Simulation summary

We ran rMS-RPBEl on a Mo_{Zr} center (16-fold site) in Zr₂CoGa [P2₁/m] (site fraction 1/16) (remark: doubtful: it includes the strain energy of another functional's geometry) and found that its energy of substitution is 1.42 eV. When a Bi_{Te} center (site 2 of 3) in Cd₅ZnSe₃Te₃ [P3m1] (site fraction 1/9) is calculated with LDA (remark: doubtful: it includes the strain energy of another functional's geometry), the energy of substitution is 1.97 eV.